Simulation summary

[PBE] Mg1 O3 Zn2 [Cmc21, no. 36], (010) biaxial strain, ε∥ = +2%, ε⊥ = 0: mean electron effective mass = 0.22 electron masses
[r2SCAN+rVV10] Mo1 Sn1 Te4 [P3m1, no. 156]: formation energy = -0.02 eV per atom
[revPBE+D3(BJ)] AgO4I [I-42m]: elastic constant C33 = 41.87 GPa, elastic constant C44 = 8.77 GPa, Poisson's ratio (Hill average) = 0.407
[PET-OMat-S+D3(BJ) (machine-learned potential)] Ba1 K2 Mg1 O8 P2 [P-3m1, no. 164], -1% biaxial strain parallel to (0001): energy relative to the unstrained cell = 1.842 meV/atom, mean in-plane stress, positive in tension = -2.270 GPa
[SevenNet-0 (machine-learned potential)] Hf3 Nb1 O8 [Pmm2, no. 25]: lowest optical phonon at the zone centre (negative if imaginary) = 66.43 cm⁻¹
[PBE+D3(BJ)] I4 S1 Sb4 Se3 [Pm, no. 6]: calculated smallest direct gap = 1.391 eV
[PBEsol] Hf1 K1 La1 O6 Sn1 [P4mm, no. 99], +2.4% biaxial strain parallel to (001): volume = 14.0 Å³ per atom
[PET-OMAD-S (machine-learned potential)] C1 Cr2 N1 Nb2 [P4mm, no. 99], +1.5% uniaxial strain parallel to [100]: volume = 11.2 Å³ per atom
[HSE06] LuInGa2O6 [P-3m1]: calculated smallest direct gap = 3.871 eV
[r2SCAN] Cu1 Sn4 [Ccce, no. 68], +2% biaxial strain parallel to (001) (remark: doubtful): density of states within about 0.2 eV of the Fermi level = 0.410 states/eV per atom
[PBE] ZrGeSiO6 [P2]: mean electron effective mass = 0.85 electron masses
[PBEsol] Al1 Cs1 O2 [Fd-3m, no. 227]: lowest optical phonon at the zone centre (negative if imaginary) = -47.28 cm⁻¹, mean electronic relative permittivity = 3.310
[PBEsol] CoCdO3 [R-3] (remark: doubtful: differences from other cells or methods may come from unequal k-meshes, smearings or other settings): spin polarisation near the Fermi level = -87.49 %
[vdW-DF-C09] Al2 Ni1 Ti1 [Pmc21, no. 26]: density of states within about 0.2 eV of the Fermi level = 0.765 states/eV per atom
[PET-OMAD-S (machine-learned potential)] Se2 Te3 Zn5 [Cm, no. 8] (remark: without LO-TO splitting): highest zone-center phonon frequency = 214 cm⁻¹
[r2SCAN] FeS [P63mc] (remark: doubtful: it includes the strain energy of another functional's geometry): energy relative to the P63/mmc structure = 46.42 meV/atom
[optB88-vdW] Co1 V2 [Fm-3m, no. 225]: calculated band gap = 0.00 eV
[LDA] As2 Ru2 Sr1 [I4/mmm, no. 139], -2% uniaxial strain parallel to [100]: volume = 18.6 Å³ per atom
[MACE-MPA-0 (machine-learned potential)] Ba1 Hf1 O6 Ti2 [P4/mmm, no. 123], under an applied pressure of 8 GPa: volume = 11.7 Å³ per atom
[HSE06] C2 In1 Nb1 [P63mc, no. 186]: calculated smallest direct gap = 1.914 eV
[MACE-MPA-0 (machine-learned potential)] Hf1 O8 Si2 Zr1 [C222, no. 21]: volume = 11.6 Å³ per atom
[PBEsol] C14 TiMn2, +1.2% biaxial strain parallel to (0001): net magnetic moment = 0.17 μB per atom
[PBEsol] wurtzite CuCl: shear modulus (Hill average) = 10.84 GPa, Young's modulus (Hill average) = 30.73 GPa, elastic constant C11 = 72.41 GPa, elastic constant C12 = 53.87 GPa, elastic constant C13 = 53.20 GPa [lab value: CuCl (F-43m): shear modulus 8.9 GPa, Young's modulus 24.8 GPa]
[PET-OMat-S (machine-learned potential)] As2 In4 P1 Sb1 [Pmm2, no. 25], -1.2% biaxial strain parallel to (001): volume = 30.1 Å³ per atom